DFT results

rhombohedral Sb₂Te₃, zinc interstitial by HSE06 + a hydrogenic model with r2SCAN's band mass (remark: an unsure finite-size correction; a lower state may be missing; spin-orbit coupling matters here, and is left out; this method missed its lab check) -> transition level above valence band (+2/+1) 0.43 eV, transition level below conduction band (+2/+1) 0.00 eV, transition level above valence band (+1/0) 0.43 eV, transition level below conduction band (+1/0) 0.00 eV
cubic Sc₂O₃, vacancy–boron defect pair (V_Sc–B_Sc), in the lowest form on its migration path by DFT (PBEsol) (remark: a rival form or path lies close; not checked against measurements) -> relaxation volume (charge -3, Fermi level at the valence band top) 7.1 Å³, relaxation volume (charge -3, Fermi level at the conduction band bottom) 4.2 Å³
wurtzite GaN (P63mc), Ga on N's site, charge -1, spin 1/2, about Cs symmetry, nucleus: Ga with 4 Ga at 2.20 to 2.26 Å, part of the defect and with the most spin by PBEsol on HSE06 geometries (remark: the isotropic part lacks core polarization) -> isotropic ⁶⁹Ga hyperfine coupling a -10.8 MHz, axial ⁶⁹Ga hyperfine coupling b (A∥ = a + 2b) 127 MHz
amorphous SiBCN with 8 at.% H (Si₂₈B₂₄N₅₄C₈H₁₀ model), one H2 molecule by rev-vdW-DF2 on r2SCAN+rVV10 geometries (remark: not checked against measurements; the glass is a bond-switching model; for the intact gas, which may also react with the glass) -> solution energy at the lowest site (from the free gas, negative if bound, median over 5 cells) -0.19 eV
ZrCd (No. 129) by PBEsol + Boltzmann transport with electron-phonon scattering (remark: the same calculation in r2SCAN missed its lab check) -> phonon-limited resistivity at 295 K (along a) 23.0 μΩ cm, phonon-limited resistivity at 295 K (along c) 29.8 μΩ cm, phonon-limited resistivity at 295 K (from the conductivity's mean over directions) 24.9 μΩ cm, electron mean free path at 295 K, as ρλ over the phonon-limited resistivity 5.08 nm
H-decorated O vacancy near the interface of amorphous SiO₂ on amorphous InGaZnO₄, 3.3 Å into the amorphous InGaZnO4 from interface 1 by TASK (remark: one site in one model; shallow levels aren't counted; the passivant doesn't stay bonded at the defect; includes a wider rearrangement of the stack; its depth differs with its charge) -> stable charge with the Fermi level at the VBM of amorphous InGaZnO4 3 e, stable charge with the Fermi level at the CBM of amorphous InGaZnO4 1 e
the reaction SiCl2OC(CH3)(CHC(CH3)(O))* → acac* + SiCl2* on Si-terminated MnP-type RhSi(011) (axes b < a < c), acac: acetylacetonate by r2SCAN+rVV10//rev-vdW-DF2 (remark: the same calculation in rev-vdW-DF2 missed its lab check; the saddle has no imaginary mode on a rigid slab) -> activation barrier from the adsorbed reactant 1.08 eV
TS for the gas-phase reaction of NH₃ with cyclo[OSiH₂OSiH₂] to give NH₂SiH₂OSiH₂OH, singlet path; second reactant: a molecular model of a siloxane ring of two Si; surface modeled: silica by ωB97X-D3(BJ) -> magnitude of the imaginary frequency 269 cm-1, total Hirshfeld charge on the first reactant's atoms 0.35 e
Σ53 (950)[001] symmetric tilt grain boundary in fcc Cu by RPBE (remark: not checked against measurements) -> work of separation 2.00 J/m²
amorphous InGaZnO4 with 6.9 OH per nm², Si atom (in ClH2Si; bonded to 2 H and Cl, and to O of the surface) of reacted SiH2Cl2 (split into ClH2Si (on O) and Cl (on Ga)), coverage 0.86 per nm² by HSE06 ΔSCF on r2SCAN+rVV10 geometries (remark: not checked against measurements; one small patch, and a learned potential made the glass; the surface is metastable, as it has a lower form; other products may be lower) -> core-level Si 2p3/2 binding-energy shift (relative to Si bonded to 2 H and 2 Cl in gaseous SiH2Cl2) -2.03 eV
SiMe3(OMe) adsorbed on diamond(100)-(2×1), with one H on each dimer atom, coverage 0.99 per nm², intact by rev-vdW-DF2//r2SCAN+rVV10 (remark: not checked against measurements) -> adsorption energy (negative if bound) -0.37 eV
dissociation of adsorbed SiH₂CH₂CHCH₂ into adsorbed SiHCH₂CHCH₂ and an adsorbed H atom on Ni-terminated δ-Ni₂Si(100) (axes b < a < c) by rev-vdW-DF2 -> Si-H distance in the transition state (breaking bond) 2.50 Å, magnitude of the transition state's imaginary frequency (rigid slab) 448 cm-1, net Bader charge on the adsorbate in the transition state 0.02 e, zero-point correction to the forward barrier -0.07 eV
gaseous SiBr4, 10 Pa in 100 Pa of N2 by unimolecular rate theory on ωB97M-V//PBE0-D3(BJ) (remark: this method missed its lab check on main-group rates) -> log10 of an upper bound on the total one-step unimolecular decomposition rate in s⁻¹ (100 °C) -33.3, log10 of an upper bound on the total one-step unimolecular decomposition rate in s⁻¹ (200 °C) -23.1, log10 of an upper bound on the total one-step unimolecular decomposition rate in s⁻¹ (300 °C) -16.6, log10 of an upper bound on the total one-step unimolecular decomposition rate in s⁻¹ (400 °C) -12.1
Mo (No. 229), off-center H on Mo's site by LAK + defect scattering theory -> residual resistivity in the dilute limit 6.98 μΩ cm per at.%
cubic InAs (No. 216), oxygen-on-arsenic substitution, charge +1, no free-carrier scattering by HSE06 (partly with r2SCAN force constants) + T-matrix and Boltzmann transport (remark: the same calculation in r2SCAN missed its lab check on dopants that give free carriers; the defect's scattering is probably a little low) -> lattice thermal conductivity at 300 K (1e17 defects/cm³) 27.0 W/(m K), lattice thermal conductivity at 300 K (1e18 defects/cm³) 25.2 W/(m K), lattice thermal conductivity at 300 K (1e19 defects/cm³) 18.9 W/(m K), lattice thermal conductivity at 300 K (1e20 defects/cm³) 9.85 W/(m K), lattice thermal conductivity at 300 K (1e21 defects/cm³) 4.04 W/(m K)
Si-O cleavage by aqueous HF/HCl in a SiF₃-OSiH₃ cluster representing SiO₂, 3 further explicit waters, etchant at 1 mol/L, its parts already together, associative path by PBE0-D3(BJ)/SMD//B3LYP-D4 (remark: this method missed its lab check; in ωB97M-V/SMD it lies below a neighboring minimum, so is no barrier from that side) -> Gibbs energy of the second transition state relative to the separated reactants (H transfer, 25 °C) 34.5 kJ/mol, Gibbs energy of the third transition state relative to the separated reactants (Si-O forms, 25 °C) 39.9 kJ/mol